Y<sub>4</sub>SbTe<sub>3</sub>S (#8), on the lattice of Sc4SbTe3S by r²SCAN => electronic DOS in a window of about ±0.2 eV centered on the Fermi energy 0.218 states/eV per atom
In<sub>3</sub>GaAs<sub>3</sub>P (#123) by SCAN => electronic DOS in a window of about ±0.2 eV centered on the Fermi energy 0.525 states/eV per atom
MnCo<sub>2</sub> (#227), on the lattice of TiCo2 by r²SCAN => electronic DOS in a window of about ±0.2 eV centered on the Fermi energy 0.838 states/eV per atom, spin polarisation of the electronic states near the Fermi level -67.73 %, Voigt–Reuss–Hill shear modulus 40.60 GPa, Hill Young's modulus E<sub>H</sub> 113.6 GPa, single-crystal elastic constant C11 209.4 GPa, single-crystal elastic constant C12 176.1 GPa
Hf<sub>2</sub>CoIn (#123) by r2SCAN+SOC => electronic DOS in a window of about ±0.2 eV centered on the Fermi energy 0.659 states/eV per atom, largest single-site spin moment (m<sub>max</sub>) 1.474 μ_B, maximum absolute local orbital moment 0.072 μ_B
NiCo<sub>6</sub>Ge (#187), -1.5% biaxial strain in the (0001) plane by DFT-LDA => electronic DOS in a window of about ±0.2 eV centered on the Fermi energy 1.346 states/eV per atom, spin polarisation of the electronic states near the Fermi level -60.49 %, largest single-site spin moment (m<sub>max</sub>) 1.333 μ_B
TiMoN<sub>2</sub> (#123) by GGA-PBEsol => electronic DOS in a window of about ±0.2 eV centered on the Fermi energy 0.568 states/eV per atom, average Fermi velocity 5.525 10⁵ m/s
La<sub>2</sub>Pd<sub>2</sub>Au<sub>3</sub> (#12), -0.75% biaxial strain in the (010) plane by r²SCAN => electronic DOS in a window of about ±0.2 eV centered on the Fermi energy 0.415 states/eV per atom, strain energy 0.715 meV per atom, mean in-plane stress (negative in compression) -0.706 GPa
Ni<sub>3</sub>AuAl<sub>2</sub> (#191) by LDA+SOC => electronic DOS in a window of about ±0.2 eV centered on the Fermi energy 0.666 states/eV per atom
LaPdCuZn (R3m), -1.5% biaxial strain in the (0001) plane by r²SCAN => electronic DOS in a window of about ±0.2 eV centered on the Fermi energy 0.587 states/eV per atom, average Fermi velocity 5.164 10⁵ m/s, strain energy 3.699 meV per atom, mean in-plane stress (negative in compression) -1.960 GPa
Sr<sub>2</sub>Zn<sub>2</sub>GeSn (#187) by LDA+U => electronic DOS in a window of about ±0.2 eV centered on the Fermi energy 0.291 states/eV per atom
ordered TaW<sub>0.8</sub>Mo<sub>0.2</sub> (#123) by r2SCAN+rVV10 => electronic DOS in a window of about ±0.2 eV centered on the Fermi energy 0.685 states/eV per atom
Cs<sub>2</sub>TlInCl<sub>6</sub> (#123) by r²SCAN => electronic DOS in a window of about ±0.2 eV centered on the Fermi energy 0.140 states/eV per atom